Simulation summary

Q: What does r2SCAN give for Ag1 Hg2 O12 Sr2 V3 (I4₁/acd)?
A: The shear modulus G is 19 GPa and the Young modulus is 53 GPa.

Q: What does HSE06+D3 give for the zinc hydride ZnH₂ (Cmce) (remark: relaxed again to an a axis 28% shorter than its try's)?
A: The frequency of the highest optical mode at Γ calculated with the HSE06 hybrid functional, neglecting LO–TO splitting is 1205 cm^-1, the HSE06-calculated ratio of the strongest infrared line's strength to the summed strength of all lines is 47 %, the HSE06 integrated intensity of the strongest infrared band is 2948 km/mol per formula unit and the HSE06 total integrated infrared absorption intensity per unit volume is 230.66 km/mol per Å³.

Task: estimate the r2SCAN+D4 result for Bi2Ge4Se5S2 (Cm).
Answer: calculated band gap E_g 0.6 eV

Task: estimate the AMSET without the carriers' screening of phonons (r2SCAN's bands fitted to HSE06's, with spin-orbit coupling) result for Cu1 Ir1 Li1 Rh1 Sn2 Zr2 (R3m).
Answer: POP share of the total hole scattering rate at 600 K (pure crystal) 95 %, best-to-worst-axis S²σ ratio at 600 K from AMSET, at the hole concentration that maximises the best-axis S²σ 1.1, p-type PF_max (AMSET, best axis, 600 K) 44.0 μW/(cm K²), AMSET-predicted p-type electrical conductivity at a carrier density of 10¹⁹ cm⁻³ and T = 600 K 20 S/cm and μ_h (p = 10¹⁹ cm⁻³, 600 K, AMSET) 12 cm2/V·s

Q: What does r2SCAN give for the Sc-Hf-Ir compound Sc₂HfIr₃ (Cmmm)?
A: The volume per atom is 17 Å^3/atom.

Q: What does r2SCAN give for Au1 Cu1 Si1 Te4 Zn1 (I4̄)?
A: The formation enthalpy is -0.2 eV/atom.

Task: estimate the r2SCANh result for Zn4ZrTi3N8 (Cm).
Answer: ρ_calc 5.73 g/cc

Q: What does anisotropic Eliashberg theory in r2SCAN give for the aluminum titanium niobium nitride AlTi₂Nb₂N₅ (I4/mmm) (spin-orbit: if heavy)?
A: The T_c (anisotropic Eliashberg, r2SCAN, any SOC correction included) is 17.0 K.

Q: What does r2SCAN give for the Co-Ni compound Co₂Ni (I4/mmm)?
A: The volume per atom is 11 Å^3/atom.

Task: estimate the HSE06 result for La3VO7 (Cm).
Answer: calculated direct gap E_g^dir 4.04 eV

Task: estimate the DD-r2SCANH with spin-orbit coupling result for NaBaTiNbO6 (R3m).
Answer: calculated band gap E_g 4.1 eV

Q: What does Boltzmann equation in r2SCAN give for Cs2SmReN4 (Pmn21) (temperature: 300)?
A: The isotropic average of the lattice thermal conductivity at 300 K at the r2SCAN level is 0.73 W/m·K, the smallest principal value of the lattice thermal conductivity tensor at 300 K from the Boltzmann transport equation with r²SCAN is 0.67 W/m·K, the κ_L anisotropy (max/min) at 300 K from the r²SCAN phonon BTE is 1.20, the mean relative phonon linewidth at 300 K (BTE, r2SCAN) is 5.46 % and the wave-like tunneling fraction of the lattice thermal conductivity at 300 K from the Boltzmann transport equation with r2SCAN is 39.79 %.

Q: What does r2SCAN give for the zinc gallium fluoride ZnGaF₅ (P1̄)?
A: The ρ_calc is 4.83 g/cc, the formation energy ΔE_cp relative to the most competing phases is 33 meV per atom and the E_coh is 3.98 eV/atom.

Task: estimate the r2SCAN result for BeHfSiO5 (P1).
Answer: volume per atom 11 Å^3/atom

Q: What does r2SCAN give for B1 H1 O2 (P2₁)?
A: The maximum thickness-extensional electromechanical coupling k_t² is 6.9 %, the maximum longitudinal piezoelectric strain coefficient is 4.2 pC/N, the maximum longitudinal piezoelectric constant e_33 is 1.07 C/m², the max. clamped-film piezoelectric constant e31,f is 0.49 C/m², the g_33,max is 62.5 mV m/N and the maximum energy harvesting figure of merit e31,f²/ε is 4.2 GPa.

Q: What does r2SCAN+rVV10 give for the ordered K₁.₅Na₀.₅MgSiO₄(201) surface (Pca2₁) (remark: may be polar)?
A: The γ_surf is 1.1 J m⁻².

Task: estimate the r2SCAN result for the Ni-Zn-In-Ga compound Ni₃ZnInGa (P6̄m2).
Answer: electrical resistivity at 300 K 10 micro-ohm cm

Task: estimate the r2SCAN result for Zr3S4 (I4132).
Answer: ρ_calc 4.84 g/cc, E_coh 5.90 eV/atom and total density of states (TDOS) at E_F 0.37 per eV per atom

Task: estimate the HSE06, on the structure from r2SCAN+U, of the electrons alone, at long wavelengths result for Cu7 Na14 O28 Sn2 Ti5 (C2/m).
Answer: refractive index 1.973 and linear birefringence 0.406

Task: estimate the HSE06 result for the zinc titanium nitride ZnTiN₂ (I4̄2d).
Answer: calculated band gap E_g 2.7 eV

Q: What does r2SCAN give for B4 C1 W5 (P4̄m2)?
A: The volume per atom is 10 Å^3/atom.

Task: estimate the Boltzmann equation in PET-MAD, on a structure that the potential relaxed and DFT didn't result for the potassium copper scandium oxide KCuSc₂O₄ (P3̄m1) (temperature: 300).
Answer: MLIP-BTE ⟨κ_lat⟩ at 300 K 10.48 W/m·K, lattice thermal conductivity along the most conductive direction at 300 K from the Boltzmann transport equation with a machine-learned potential 12.16 W/m·K, min. principal κ_L (300 K, BTE, MLIP) 7.11 W/m·K, ratio of κ_L along the most conductive direction to that along the least conductive at 300 K (Boltzmann transport, ML interatomic potential) 1.71, average lattice thermal conductivity without isotope scattering at 300 K from the Boltzmann transport equation with a machine-learned interatomic potential 10.61 W/m·K and average phonon linewidth as a percentage of frequency at 300 K from a BTE calculation with a machine learning potential (MLP) 1.84 %

Task: estimate the r2SCAN result for B2 C1 Pm1 Pt2 (I4/mmm).
Answer: K_0 212 GPa

Q: What does r2SCAN give for Fe3 Ge1 Mg2 N8 Si2 (P4̄)?
A: The calculated band gap E_g is 0.0 eV.